DFT results

HSE06 gives MgAgCl$_3$ [P-31m, no. 162] (+1.2% (11-20) biaxial strain) a calculated smallest direct gap of 4.648 eV.
PBEsol gives KNa$_2$P [Pmmn, no. 59] (-0.75% (001) biaxial strain) (remark: without LO-TO splitting) a highest zone-center phonon of 233 cm-1.